compound & system & method & shortest Zn-Cu distance [Å] & Bader charge of the Zn solute [e] & expansion normal to the boundary, relative to the clean one [Å] \\
\hline
Zn at the Σ5 (210)[001] symmetric tilt grain boundary in fcc Cu & substituting for Cu, 7.0 solute atoms per nm² & DFT-r2SCAN & 2.64 & 0.27 & 0.15 \\